Computed values

Task: estimate the r²SCAN result for Mg8NiGa2 [C2/m].
Answer: mean Bader charge on magnesium atoms 1.40 e, mean Bader charge on nickel atoms -4.57 e and mean Bader charge on gallium atoms -3.30 e